DFT results

Formula	Symmetry	System	Method	Result
Fe6PtCu	P4/mmm	cell parameters taken from Fe6PtAu	vdW-DF-cx	density of states within about 0.2 eV of the Fermi energy 1.069 states/eV per atom; spin polarization near EF -65.35 %; maximum spin magnetic moment on a single atom 2.710 μ_B
Pb3Si	R3m	-	revTPSS	density of states within about 0.2 eV of the Fermi energy 0.291 states/eV per atom
CaF2-type cobalt disilicide	-	-	rSCAN	density of states within about 0.2 eV of the Fermi energy 0.321 states/eV per atom; avg. Fermi velocity vF 7.907 10⁵ m/s
AuCuV2S4	P-6m2	-	DFT (PBE)	density of states within about 0.2 eV of the Fermi energy 0.485 states/eV per atom